[DFT-PBE] GeSiN2O [Cm]: a = 5.674 Å, unit cell dimension b = 9.167 Å, length of lattice vector c = 5.034 Å, conventional-cell β = 90.52 degrees
[DFT-PBEsol] ordered In0.5Ga0.5P0.75As0.25 [Pmm2], Ge substituting for P (site 2 of 2), doped with 16.7% germanium: a = 4.068 Å, unit cell dimension b = 7.921 Å, length of lattice vector c = 5.852 Å, doped-site bond distance d_avg, averaged over the 4 nearest neighbours = 2.513 Å, relative change in volume per atom = 1.407 %
[PBE+D3(BJ)] PdTaNbS6 [Cm]: a = 11.57 Å, unit cell dimension b = 3.238 Å, length of lattice vector c = 9.818 Å, crystallographic density D_x = 5.695 g/cm3, mean nearest-neighbor separation = 2.399 Å, conventional-cell β = 114.8 degrees
[r2SCAN+D3(BJ)] Sn4Pt4SbS15 [P3m1]: a = 7.300 Å, length of lattice vector c = 10.76 Å
[DFT-PBEsol] Mg3SSe2 [I-4m2]: a = 4.135 Å, length of lattice vector c = 17.47 Å, crystallographic density D_x = 2.924 g/cm3, mean nearest-neighbor separation = 2.513 Å, shortest interatomic distance d_min = 2.468 Å
[PBE+D3(BJ)] 4H-PbI2: a = 4.555 Å, length of lattice vector c = 14.01 Å, crystallographic density D_x = 6.081 g/cm3, mean nearest-neighbor separation = 3.240 Å, mean interlayer distance = 7.007 Å [experimental value: a = 4.56, c = 13.96 Å (4H); PbI2 (hexagonal (brucite type), P-3m1): density = 6.16 g/cm³]
[DFT (r2SCAN)] Mg2Pb [P-3m1]: a = 3.380 Å, length of lattice vector c = 7.632 Å, crystallographic density D_x = 5.627 g/cm3, mean nearest-neighbor separation = 3.181 Å, shortest interatomic distance d_min = 3.157 Å [experimental value: Mg2Pb (antifluorite, Fm-3m): density = 5.1 g/cm³]
[DFT-PBEsol] CSi2N4 [P2_1/m]: a = 7.194 Å, unit cell dimension b = 2.757 Å, length of lattice vector c = 7.288 Å, crystallographic density D_x = 3.273 g/cm3, mean nearest-neighbor separation = 1.576 Å, conventional-cell β = 119.3 degrees
[DFT-PBE] La5YO9 [P3m1]: a = 3.904 Å, length of lattice vector c = 18.42 Å
[DFT-PBE] HfZr [R-3m], Sc substituting for Hf, 12.5% Sc: a = 3.187 Å, length of lattice vector c = 15.62 Å, doped-site bond distance d_avg, averaged over the 12 nearest neighbours = 3.196 Å, relative change in volume per atom = 0.105 %
[DFT-PBEsol] Re3N [Amm2], Sn substituting for Re (12-fold site), +3% (11-20) epitaxial strain, dopant fraction 1/24: a = 7.321 Å, unit cell dimension b = 2.762 Å, length of lattice vector c = 5.008 Å, doped-site bond distance d_avg, averaged over the 12 nearest neighbours = 2.862 Å, relative change in volume per atom = 0.423 %
[DFT-PBE] In2AlAsSb2 [P3m1]: a = 4.495 Å, length of lattice vector c = 10.97 Å
[DFT-PBEsol] CoNi3Al4 [Im-3m], Si substituting for Al, 1 in 16: a = 5.698 Å, doped-site bond distance d_avg, averaged over the 8 nearest neighbours = 2.408 Å, relative change in volume per atom = -0.639 %
[DFT-PBE] InAlPSb [P3m1]: a = 4.301 Å, length of lattice vector c = 7.049 Å, crystallographic density D_x = 4.330 g/cm3, mean nearest-neighbor separation = 2.516 Å, shortest interatomic distance d_min = 2.389 Å
[rev-vdW-DF2] ordered Sn0.5Ge0.5Sb2Te4 [C2/m]: a = 27.52 Å, unit cell dimension b = 4.329 Å, length of lattice vector c = 7.518 Å, crystallographic density D_x = 6.327 g/cm3, mean nearest-neighbor separation = 3.031 Å, conventional-cell β = 95.38 degrees
[DFT-PBEsol] trigonal Te: a = 4.297 Å, length of lattice vector c = 5.950 Å, crystallographic density D_x = 6.681 g/cm3, mean nearest-neighbor separation = 2.904 Å, shortest interatomic distance d_min = 2.904 Å [experimental value: a = 4.45, c = 5.95 Å (hexagonal, helical chains, 295 K), density = 6.25 g/cm³ (metallic, 293 K)]